Computed values

With LDA, we obtain for a rhombohedral NaNbO<sub>3</sub>(11-20) slab [R3c] (8.1 Å film) an electron affinity χ of 4.69 eV. With HSE06@PBE, we obtain for HfSnSi<sub>2</sub>O<sub>8</sub> [I-4] a calculated band gap E<sub>g</sub> of 4.89 eV. With SevenNet-0 (machine-learned potential), we obtain for the (110) surface of Si2CGe [I-42d] (8.8 Å film) a specific surface energy of 0.91 J/m². With HSE06@PBE, we obtain for a (111)-oriented film of Na<sub>2</sub>S (about 11 Å thick, with Li for the outermost Na) an ionization potential (IP) of 5.90 eV. Calculations on Ni2GeSi [Pmn21] with PBE (remark: without LO-TO splitting) yield a highest optical phonon frequency at Γ of 378 1/cm. With r²SCAN, we obtain for a TiVGe<sub>4</sub>(110) slab [F222] (8.5 Å film) a magnetization M of 0.20 μB/atom. Calculations on a SrPtSi(001) slab [P2<sub>1</sub>3] (13.1 Å film) with PBE yield a specific surface energy of 1.13 J/m². With PBE, we obtain for the point defect Si<sub>Al</sub> (next to 6 Al and 6 Ta) in Ta<sub>3</sub>Al<sub>5</sub> [P4/mmm] (1 in 20) a ΔE<sub>sub</sub> of 0.37 eV. Calculations on a FeSi<sub>2</sub>(111) slab [Fm-3m] (6.2 Å film) with PBE yield a specific surface energy of 1.31 J/m². Calculations on a two-dimensional crystal of trigonal AsSbCl3I3 [P3] (1 layer) with r2SCAN+D3(BJ) yield an average nearest-neighbour interatomic distance of 2.498 Å, an out-of-plane distance between the outermost atoms of 3.393 Å and an a-axis length of 7.369 Å. Calculations on In<sub>4</sub>P<sub>3</sub>As [Amm2] with MACE-MPA-0 (machine-learned potential) yield an average volume per atom of 27.4 Å3/atom. Calculations on the point defect Cr<sub>Mo</sub> (next to 6 Se) in MoSeTe [P-6m2] (1 in 8) with rev-vdW-DF2 (remark: doubtful) yield a calculated max. energy gap near E<sub>F</sub> of 0.272 eV and a calculated gap between the highest occupied and lowest unoccupied levels of 0.272 eV. With r2SCAN+rVV10, we obtain for the (10-10) surface of Cu2InAlO4 [P-3m1] (5.3 Å film) (remark: doubtful: it includes the strain energy of another functional's geometry) a specific surface energy of 0.94 J/m². Calculations on InN [F-43m] with PBE+D3(BJ) yield a calculated gap between the highest occupied and lowest unoccupied levels of 0.000 eV. Calculations on Ta [Im-3m] with r2SCAN+rVV10 yield a D(E) averaged from about 0.2 eV below to about 0.2 eV above E<sub>F</sub> of 1.279 states/eV per atom and a ⟨v<sub>F</sub>⟩ of 6.123 10⁵ m/s. With PBE+D3(BJ), we obtain for the (11-20) surface of LiSbTe2 [R-3m] (8.5 Å film) (remark: doubtful: it includes the strain energy of another functional's geometry) a specific surface energy of 0.60 J/m².